Calculated properties

Q: What does rev-vdW-DF2//r²SCAN+rVV10 give for the etch step *InCl2 + Cl2(g) → *InCl2-Cl + Cl (on 1 As) (Cl2 splitting its Cl-Cl bond; once the site has reacted with 2 Cl2) on clean InAs(110) slab (surface unit cell of 1.57 nm²) (remark: not checked against measurements; a higher saddle may lie on the way; a lower path may exist; other bonds change too; the product isn't quite the equation's; the saddle covers only a later part of the step; the saddle covers only part of the step; the saddle may be that of another motion)?
A: The reverse reaction barrier is 1.47 eV.

Task: estimate the r²SCAN on HSE06 geometries result for the (La<sub>Zr</sub>–Ta<sub>Zr</sub>) defect complex in monoclinic ZrO<sub>2</sub> (space group No. 14) (charge +1, spin 1/2, about C1 symmetry, nucleus: Zr with 7 O at 2.03 to 2.27 Å, 2.27 Å from the atom with the most spin) (remark: a lower, rearranged state exists).
Answer: Voronoi atomic spin population ρ -0.005 electrons

Task: estimate the HSE result for the (P<sub>In</sub>–Sn<sub>In</sub>) defect complex in cubic InP (space group No. 216) (energetically preferred configuration in each charge state) (remark: the pair may not be bound).
Answer: formation energy relative to the unstrained crystal at -1.5% hydrostatic volume strain, charge +2, Fermi energy at the valence band edge -51 meV, formation energy relative to the unstrained crystal at +1.5% hydrostatic volume strain, charge +2, Fermi energy at the valence band edge 46 meV, formation energy shift for q = +2 at E<sub>F</sub> = E<sub>V</sub> under -2% in-plane biaxial strain on (001), energetically preferred orientation 52 meV, formation energy shift for q = +2 at E<sub>F</sub> = E<sub>V</sub> under +2% in-plane biaxial strain on (001), energetically preferred orientation 267 meV, formation energy at -1% strain under [110] uniaxial stress relative to the unstrained crystal, charge state +2, energetically most favourable orientation, Fermi level at the valence band maximum 55 meV and formation energy at +1% strain under [110] uniaxial stress relative to the unstrained crystal, charge state +2, energetically most favourable orientation, Fermi level at the valence band maximum 30 meV

Task: estimate the DD-PBE0 on HSE06 geometries result for Hg<sub>Si</sub> in beta-Si<sub>3</sub>N<sub>4</sub> (charge +1, spin 3/2, about C1 symmetry, nucleus: N with 2 Si at 1.71 Å and 1 Hg at 2.15 Å, 3.19 Å from the atom with the most spin) (remark: the ground state is unsure).
Answer: isotropic part of the nitrogen-14 hyperfine tensor 6.79 MHz, axial part b of the ¹⁴N hyperfine interaction (A∥ = a<sub>iso</sub> + 2b) 10.2 MHz, C<sub>Q</sub>(¹⁴N) 4.24 MHz and Voronoi atomic spin population ρ 0.618 electrons

Q: What does transition-state theory on HSE06-D3(BJ)//r²SCAN+rVV10 with a CCSD(T) cluster correction give for the etch step (*Si)SiF3 + Br(g) → *Si• + SiBrF3(g) (Br• breaking the last Si-Si back bond; once the site has reacted with 2 F2) on Si(111), with one F on each top Si atom (1.15 nm² cell) (remark: this method missed its lab check on barriers; an adsorbed atom starts beneath the surface; its electronic state is in doubt; semilocal DFT tends to lower or remove radicals' barriers)?
A: The log10 of the surface reaction rate constant in s⁻¹ at 25 °C, from the adsorbed state is 2.5.

Q: What does r²SCAN give for C_O with added H near the a-HfO<sub>2</sub>/a-InGaZnO<sub>4</sub> interface (within non-crystalline InGaZnO<sub>4</sub>, 3.7 Å from interface no. 2) (remark: one site in one model; includes a wider rearrangement of the stack; an unsure charge correction; the passivant doesn't stay bonded at the defect; its depth differs with its charge; not checked against measurements)?
A: The E<sub>bind</sub> (> 0 if bound) relative to interstitial H 5.8 Å into amorphous InGaZnO<sub>4</sub>, E<sub>F</sub> at VBM (a-InGaZnO<sub>4</sub>) is -0.82 eV, the hydrogen binding energy with respect to interstitial H 5.8 Å into amorphous InGaZnO<sub>4</sub> (positive = bound), Fermi level in the middle of the amorphous InGaZnO<sub>4</sub> band gap is -0.82 eV and the binding energy relative to interstitial H 5.8 Å into amorphous InGaZnO<sub>4</sub>, bound positive, Fermi level at the amorphous InGaZnO<sub>4</sub> conduction band edge is -0.82 eV.

Task: estimate the PBEsol ΔSCF on r²SCAN+rVV10 geometries result for an O atom (bonded to S; accepting an H bond from O) of intact adsorbed SOCl2 on hydroxylated monoclinic HfO<sub>2</sub>(-111) surface (2.3 terminal OH/nm², 2.3 bridging OH/nm²) (at a coverage of 0.76/nm²) (remark: its lab check passed, but had no case like this; partly dissociated, with a bond stretched by over 18%; at best metastable, as a reacted form is lower).
Answer: BE(O 1s) relative to E<sub>vac</sub> of the surface prior to adsorption (single-line experimental calibration) 536.79 eV and O 1s core-level shift with respect to the substrate line 1.44 eV

Q: What does DD-PBE0 give for F on O's site in amorphous In-Ga oxide (In:Ga = 1:5) (at an O site originally bonded to Ga at 1.84 Å, Ga at 1.87 Å, In at 2.09 Å, Fermi level at the conduction band minimum, against ½F2 and ½O2) (remark: a learned potential made the glass; not checked against measurements; one site in one model; includes a lasting rearrangement of the glass)?
A: The energy of formation for charge state +1 is -0.39 eV.